Crystal  Space group  Case  Functional  Result
orthorhombic SbAl4PAs4  Imm2  at 8 GPa  r²SCAN  largest Sb–ligand distance in the first coordination shell 2.716 Å; volume strain εV -9.488 %
triclinic AgAu5Sn4Sb4  P-1  -  r²SCAN  largest Sb–ligand distance in the first coordination shell 3.169 Å